First-principles data

## orthorhombic Si2ON2 (Cmc21, no. 36), arsenic substituting for silicon
r²SCAN results
nearest-neighbour As–N distance, charge state -1: 1.90 angstrom
displacement of As from the lattice site in charge state -1: 0.39 angstrom
nearest-neighbour As–N distance, charge state -3: 1.95 angstrom
displacement of As from the lattice site in charge state -3: 0.65 angstrom
nearest-neighbour As–N distance, charge state -4: 1.97 angstrom
displacement of As from the lattice site in charge state -4: 1.31 angstrom

## monoclinic ordered In0.125Al0.875N (Cm, no. 8), interstitial arsenic, alloy with ordered site occupancies
HSE results
remark: the guest may have taken a host atom's site
nearest-neighbour As–N distance, charge state +5: 1.78 angstrom

## ScAl7N8 (Cm), As on Al's site, an ordered alloy, on the 2a site with 4 N neighbours at a mean 1.91 Å
r²SCAN results
nearest-neighbour As–N distance, charge state -4: 2.07 angstrom
displacement of As from the lattice site in charge state -4: 0.96 angstrom

## monoclinic ordered Ga0.125Al0.875N (Cm, no. 8), arsenic substituting for gallium, alloy with ordered site occupancies
HSE results
nearest-neighbour As–N distance, charge state +2: 1.81 angstrom
displacement of As from the lattice site in charge state +2: 0.01 angstrom
nearest-neighbour As–N distance, charge state 0: 1.91 angstrom
displacement of As from the lattice site in charge state 0: 0.00 angstrom
nearest-neighbour As–N distance, charge state -2: 1.98 angstrom
displacement of As from the lattice site in charge state -2: 0.51 angstrom

## AlN, interstitial arsenic
HSE results
remark: the guest may have taken a host atom's site; this charge state isn't settled
nearest-neighbour As–N distance, charge state +5: 1.76 angstrom
nearest-neighbour As–Al distance, charge state -3: 2.14 angstrom

## orthorhombic Si2CN4 (Aea2, no. 41), arsenic substituting for carbon
r²SCAN results
remark: this charge state isn't settled
nearest-neighbour As–N distance, charge state -3: 1.72 angstrom
displacement of As from the lattice site in charge state -3: 0.98 angstrom

## β-Si3N4 (P63/m, no. 176), arsenic substituting for silicon
r²SCAN results
remark: this charge state isn't settled
nearest-neighbour As–N distance, charge state -5: 2.01 angstrom
displacement of As from the lattice site in charge state -5: 2.38 angstrom

## hexagonal BN, arsenic substituting for boron
HSE results
nearest-neighbour As–N distance, charge state -2: 1.87 angstrom
displacement of As from the lattice site in charge state -2: 1.08 angstrom